Calculated properties

With SevenNet-l3i5 (machine-learned potential), we obtain for SnSiO4 (Cmmm) (+0.5% biaxial strain in the (010) plane) a V/N of 10.2 A^3/atom.
Calculations on ScInN$_{2}$ (#12) with HSEsol (remark: doubtful: it includes the strain energy of another functional's geometry) yield an energy relative to the Cm ordering of -5.155 meV/atom.
With DFT (PBEsol), we obtain for a 2D form of SnTe (uniaxial ΔL/L$_{0}$ = -1.5% along the in-plane direction orthogonal to a shortest lattice vector) an E$_{strained}$ − E$_{unstrained}$ of 1.214 meV/atom and an in-plane uniaxial stress (+ tensile, − compressive) of -0.518 N/m.
Calculations on a sheet of Bi2S3 with r2SCAN+rVV10 yield an ionization energy of 6.71 eV.
Calculations on Pt6ZnSn (P4/mmm) (-2.4% uniaxial strain along [001]) with DFT (PBE) yield an average lateral strain of 0.976 %.
Calculations on Rb$_{2}$Mg$_{8}$YLuSb$_{8}$ (#12) ((001) plane strained biaxially by -2%) with DFT (PBEsol) yield a first-shell Mg bond distance (max.) of 3.313 Å and an out-of-plane strain normal to (001) of 1.447 %.
With DFT (PBE), we obtain for Ca$_{2}$ZrTiO$_{6}$ (#123) a theoretical band gap of 1.65 eV.
With r2SCAN+D3(BJ), we obtain for H$_{4}$MgZnO$_{4}$ (#12) (+1.5% strain along [010], no Poisson relaxation) a theoretical minimum direct band gap of 3.906 eV.
With DFT (PBE), we obtain for Sc$_{3}$GaAl$_{2}$N$_{6}$ (#8) (shear strain of +2.25% between the [100] and [001] directions) a hole effective mass m$_{h}$* harmonically averaged over directions of 1.610 m_e.
Calculations on HfWTi$_{2}$Si$_{4}$ (#6) with PET-OMat-S (machine-learned potential) yield a V/N of 15.2 A^3/atom.
Calculations on a 2D form of PbO (uniaxial ε = +0.5% along the shortest lattice translation) with DFT (PBEsol) yield an E$_{strained}$ − E$_{unstrained}$ of -0.009 meV/atom and an in-plane uniaxial stress (+ tensile, − compressive) of -0.010 N/m.
With DFT (PBEsol), we obtain for Li$_{2}$CdZnP$_{2}$ (#160) ((0001) plane strained biaxially by +1%) a lattice parameter a of 4.186 Å, a cell length c of 20.26 Å, a theoretical density of 4.110 g/cm³, a mean nearest-neighbour distance of 2.491 Å, a minimum first-shell coordination distance d$_{min}$ of P of 2.431 Å and a first-shell P bond distance (max.) of 2.671 Å.
Calculations on tetragonal perovskite BaTiO$_{3}$ ((001) plane strained biaxially by +1%) with PW91 yield an E$_{strained}$ − E$_{unstrained}$ of 2.166 meV/atom and an average in-plane stress (tensile positive) of 2.761 GPa.
With SevenNet-0 (machine-learned potential), we obtain for HfZr$_{2}$GeO$_{8}$ (#8) a ΔE$_{f}$ of -2.93 eV atom⁻¹.
Calculations on PdGe$_{2}$ (#64) with MACE-MPA-0 (machine-learned potential) yield a ΔE$_{f}$ of -0.23 eV atom⁻¹.
With DFT (PBE), we obtain for Ti$_{4}$CAs (#119) a ΔE$_{f}$ of -0.25 eV atom⁻¹.